Task: estimate the r²SCAN+rVV10 result for MgAl6As4Se4 (space group F-43m).
Answer: rigidity modulus 32 GPa and Young's modulus E 81 GPa

Q: What does r²SCAN give for Rh7PdZn6Te (space group Pmm2)?
A: The rigidity modulus is 74 GPa and the Young's modulus E is 196 GPa.

Task: estimate the r²SCAN result for GeB2O4 (space group Pna21).
Answer: rigidity modulus 88 GPa and Young's modulus E 207 GPa

Q: What does PBEsol give for NbSn3 (space group P42/mnm)?
A: The rigidity modulus is 40 GPa and the Young's modulus E is 103 GPa.

Q: What does r²SCAN give for LuZnBe(PO4)F4 (space group Pmma)?
A: The rigidity modulus is 54 GPa and the Young's modulus E is 141 GPa.

Task: estimate the r²SCAN result for Sc5Hf3N8 (space group R-3m).
Answer: rigidity modulus 182 GPa and Young's modulus E 435 GPa

Q: What does r²SCAN+rVV10 give for K3NaMgCl6 (space group R-3c)?
A: The rigidity modulus is 14 GPa and the Young's modulus E is 36 GPa.

Q: What does r²SCAN+U give for Cu2SiO4 (space group I41/amd)?
A: The rigidity modulus is 62 GPa and the Young's modulus E is 158 GPa.

Task: estimate the r²SCAN result for Zr4Al2C5 (space group P-3m1).
Answer: rigidity modulus 146 GPa and Young's modulus E 352 GPa

Task: estimate the r²SCAN result for barium trimolybdate (space group P21/c).
Answer: rigidity modulus 31 GPa and Young's modulus E 77 GPa

Task: estimate the r²SCAN+rVV10 result for CsSrRu4As4 (space group P4/mmm).
Answer: rigidity modulus 35 GPa and Young's modulus E 89 GPa

Q: What does r²SCAN+rVV10 give for Mg14SnSe16 (space group I4/mmm)?
A: The rigidity modulus is 43 GPa and the Young's modulus E is 104 GPa.

Q: What does r²SCAN give for BiSbO3 (space group P21/c)?
A: The rigidity modulus is 25 GPa and the Young's modulus E is 58 GPa.

Q: What does PBEsol give for K2BaGaTaN4 (space group Pnna)?
A: The rigidity modulus is 24 GPa and the Young's modulus E is 62 GPa.

Q: What does r²SCAN give for CaIrO3 (space group Cmcm)?
A: The rigidity modulus is 83 GPa and the Young's modulus E is 215 GPa.

Q: What does r²SCAN give for NiPt2Si3 (space group Pnma)?
A: The rigidity modulus is 86 GPa and the Young's modulus E is 223 GPa.

Task: estimate the r²SCAN result for K2Pd6Si (space group Fm-3m).
Answer: rigidity modulus 14 GPa and Young's modulus E 40 GPa

Q: What does r²SCAN+rVV10 give for AcNbO4 (space group I41/a)?
A: The rigidity modulus is 32 GPa and the Young's modulus E is 88 GPa.

Q: What does r²SCAN give for Y2Si4N7 (space group P1)?
A: The rigidity modulus is 85 GPa and the Young's modulus E is 213 GPa.

Q: What does r²SCAN give for ordered Zn2Ga0.5Al0.5AsSe2 (space group Pmm2)?
A: The rigidity modulus is 34 GPa and the Young's modulus E is 88 GPa.

Q: What does r²SCAN give for Hf2N2Po (space group P-4m2)?
A: The rigidity modulus is 31 GPa and the Young's modulus E is 85 GPa.

Q: What does r²SCAN give for NaTa12Nb4W5TeSe (space group P4/nmm)?
A: The rigidity modulus is 46 GPa and the Young's modulus E is 123 GPa.

Q: What does r²SCAN give for TlSn2F5 (space group P3)?
A: The rigidity modulus is 5 GPa and the Young's modulus E is 15 GPa.

Q: What does r²SCAN+rVV10 give for Mg3GeTe (space group R-3m)?
A: The rigidity modulus is 19 GPa and the Young's modulus E is 47 GPa.

Q: What does PBEsol give for Ge2Nb9S6 (space group P-62m)?
A: The rigidity modulus is 56 GPa and the Young's modulus E is 147 GPa.

Q: What does r²SCAN give for Sc2Se2S (space group Fddd)?
A: The rigidity modulus is 37 GPa and the Young's modulus E is 91 GPa.

Task: estimate the r²SCAN+rVV10 result for beta-Ag2Te (space group P21/c).
Answer: rigidity modulus 17 GPa and Young's modulus E 47 GPa

Task: estimate the r²SCAN result for BaAl3Si (space group P4/nmm).
Answer: rigidity modulus 36 GPa and Young's modulus E 90 GPa

Q: What does r²SCAN give for CdZnO2 (space group P3m1)?
A: The rigidity modulus is 25 GPa and the Young's modulus E is 70 GPa.

Q: What does r²SCAN give for alpha-calcium silicon nitride?
A: The rigidity modulus is 88 GPa and the Young's modulus E is 219 GPa.

Task: estimate the r²SCAN result for FeNi2 (space group P2/m).
Answer: rigidity modulus 94 GPa and Young's modulus E 246 GPa

Q: What does r²SCAN+rVV10 give for Ba2Nd2Cd2H (space group P-4m2)?
A: The rigidity modulus is 13 GPa and the Young's modulus E is 34 GPa.